Simulation summary

Q: What does PBEsol give for polar orthorhombic (Pca21) ZrO2 with Mg on 3.12% of the cation sites and compensating vacancies on 1.56% of the O sites (stress-free, one quasi-random Zr31MgO63 cell) (remark: not checked against measurements)?
A: The Hill bulk modulus, BH is 201 GPa and the shear modulus (Voigt–Reuss–Hill average) is 97 GPa.